Simulation summary

When trigonal ordered HgSe₀.₅Te₀.₅ in P3m1, No. 156 is calculated with r2SCAN, the lattice constant a is 4.511 Å, the c-axis lattice parameter is 14.77 Å, the crystallographic density D_x is 7.757 g/cm^3, the mean NN distance is 2.737 Å, the smallest first-neighbour distance of selenium is 2.675 Å and the distance from selenium to the furthest atom in its first coordination sphere is 2.726 Å.

We ran HSE06 on orthorhombic AgCs₂Se₄Ta in Fddd, No. 70 and found that its calculated band gap is 2.97 eV.

We ran optB88-vdW on rhombohedral ordered Sn₀.₅Ge₂.₅Pb in R3m, No. 160 and found that its atomic volume is 29.9 Å³ per atom.

We ran vdW-DF3-opt2 on monoclinic ordered Ba₀.₅Sr₁.₅MgP₂ in Cm, No. 8 and found that its alloy formation enthalpy from the Cmc21 parent compounds Ba₂MgP₂ and Sr₂MgP₂ is 17.21 meV atom⁻¹.